{"compound": "hydroxylated α-cristobalite SiO2(101) with 4.9 single silanols per nm²", "system": "reaction O-H* + V(NMe2)4 → O-V(NMe2)3* + HNMe2 (first ligand exchange), 1.63 nm² surface cell", "method": "HSE06-D3(BJ)//r²SCAN+rVV10", "remark": "not checked against measurements", "E_ads before reaction (negative = bound) [eV]": -0.99, "energy of the separated products relative to the separated reactants [eV]": -1.15, "E_rxn at the most stable site found (separated products vs. separated reactants) [eV]": -1.40, "reaction energy ΔE, separated reactants → adsorbed products (before desorption) [eV]": -1.21, "product desorption energy [eV]": 0.06}